DFT results

r2SCAN+U predicts that Ag2CoIO6 in R3, rhombohedral has a mass density of 6.62 g/cm³ and a ΔE vs. competing phases of 11 meV per atom.
optB86b-vdW gives 1T-PtS2 a mass density of 7.86 g/cm³ and a ΔE vs. competing phases of -103 meV per atom. When it is measured, the density is 7.85 g/cm³ (300 K).
r2SCAN predicts that BeAlAsTe in R3m, rhombohedral has a mass density of 4.33 g/cm³, a ΔE vs. competing phases of 18 meV per atom and a cohesive energy (E_coh) of 3.66 eV/atom.
r2SCAN+rVV10 gives TlCuTeS3 in P213 a mass density of 4.79 g/cm³, a ΔE vs. competing phases of 82 meV per atom and a cohesive energy (E_coh) of 3.20 eV/atom.
PBEsol predicts that Li12Al3Si4 in I-43d, cubic has a mass density of 1.62 g/cm³, a ΔE vs. competing phases of 104 meV per atom and a D(EF) of 0.32 per eV per atom.
r2SCAN+U predicts that MnPtO4 in P2/c, monoclinic has a mass density of 8.76 g/cm³ and a ΔE vs. competing phases of 28 meV per atom.
r2SCAN+rVV10 predicts that Sr11O9 in R-3m, rhombohedral has a mass density of 4.66 g/cm³, a ΔE vs. competing phases of 51 meV per atom, a cohesive energy (E_coh) of 5.04 eV/atom and a D(EF) of 0.15 per eV per atom.
r2SCAN+rVV10 gives Co2AlGe2 in P-4c2, tetragonal a mass density of 7.23 g/cm³, a ΔE vs. competing phases of 178 meV per atom, a cohesive energy (E_coh) of 4.46 eV/atom and a D(EF) of 0.21 per eV per atom.